Simulation summary

According to GGA-PBEsol, tetragonal Ag2InSn (P4/mmm) (remark: without LO-TO splitting) has a maximum zone-center phonon frequency (no LO-TO splitting) of 139 cm-1.